Compound	Symmetry	System	Method	Remark	Result
Sc4Os7Ge6	Im-3m, no. 229	neutral V_{Os} center (6-fold site), 34-atom cell, from the pure elements	r²SCAN	-	formation energy E_f 2.24 eV
Ti5MnRh6	P2/m, no. 10	neutral V_{Rh} center (12-fold site), 24-atom cell	r²SCAN	-	electronic DOS in a window of about ±0.4 eV centered on the Fermi energy 0.800 states/eV per atom; spin polarisation in the vicinity of the Fermi level -9.28 %; net spin magnetic moment per cell 7.799 Bohr magnetons; largest on-site spin moment 4.118 Bohr magnetons
Ta5Co	Cmmm, no. 65	(010) surface plane, 13.3 Å film	N12	doubtful: it includes the strain energy of another functional's geometry	surface energy 2.79 J/m2
InAu3Sn3	R-3, no. 148	-	SevenNet-0 (machine-learned potential)	-	bulk modulus 51 GPa
MgVO3	Cmcm, no. 63	Si_{Mg} center, 1 in 6	PBEsol+DMFT	-	largest long-lived d-shell local moment in the paramagnetic state 1.959 Bohr magnetons; largest unscreened (instantaneous) d-shell local moment 2.196 Bohr magnetons
magnesium tin nitride	I-42d, no. 122	-	MACE-MPA-0+D3(BJ) (machine-learned potential)	-	bulk modulus 143 GPa
Al2B3P4As	R3m, no. 160	(11-20) surface plane, 6.9 Å film	r2SCAN+D4	-	surface energy 1.04 J/m2
Cd5RuTe6	P1, no. 1	close pair	GGA-PBEsol	-	computed energy separation between the highest filled and lowest empty states 0.000 eV
TiMnIrGe	F-43m, no. 216	(110) surface plane, 6.3 Å film	PBEsol+DMFT	-	largest long-lived d-shell local moment in the paramagnetic state 3.028 Bohr magnetons; largest unscreened (instantaneous) d-shell local moment 3.295 Bohr magnetons
La3IrPt2	C2/m, no. 12	Ag_{Pt} center (site 2 of 2), 1 in 12	HSE	-	electronic DOS in a window of about ±0.4 eV centered on the Fermi energy 0.499 states/eV per atom
strontium stannate	Imma, no. 74	Ag_{Sn} center, 12.5% Ag	r2SCAN+rVV10	-	net spin magnetic moment per cell 1 Bohr magnetons; largest on-site spin moment 0.330 Bohr magnetons
CoNi2	P-3m1, no. 164	(0001) surface plane, 18.0 Å film	WC	-	WF 4.88 eV